First-principles data

When AgHgUBr6 (P-31c) is calculated with r2SCAN+rVV10, the d$_{NN}$(Ag–Br) is 2.83 angstrom, the d$_{NN}$(Hg–Br) is 2.86 angstrom and the d$_{NN}$(U–Br) is 2.88 angstrom.